Calculated properties

cooperite (PtS), uniaxial [100] strain of -1.5% / hybrid DFT (HSE06) (remark: without LO-TO splitting) / ω_max(Γ) 482 cm⁻¹
BaSr3Co2Pd2N2 (Fmmm), -0.5% biaxial strain in the (010) plane / PET-MAD-S 1.6 (machine-learned potential) (remark: without LO-TO splitting) / ω_max(Γ) 888 cm⁻¹
ScAuO2 (P63/mmc) / DFT (PBEsol) (remark: without LO-TO splitting) / ω_max(Γ) 694 cm⁻¹
MgPt2Ta (P4/mmm, #123) / PET-OMAD-S (machine-learned potential) (remark: without LO-TO splitting) / ω_max(Γ) 279 cm⁻¹
CdF6Si (R-3, #148) / AM05 (remark: without LO-TO splitting) / ω_max(Γ) 721 cm⁻¹
B2NiY (Amm2, #38) / DFT (r2SCAN) (remark: without LO-TO splitting) / ω_max(Γ) 1022 cm⁻¹
Ag2SSiTe3Zn (Cm, #8), same cell size and shape as Ag2CdSiSTe3 / DFT (PBEsol) (remark: without LO-TO splitting) / ω_max(Γ) 406 cm⁻¹
HfSe3 (P21/m, #11), (001) biaxial strain, ε = -0.5% / r2SCAN+D3(BJ) (remark: without LO-TO splitting) / ω_max(Γ) 292 cm⁻¹ [experiment: unstrained HfSe3 (P21/m): highest zone-centre phonon = 296 cm⁻¹ (298 K, Ag mode, Raman)]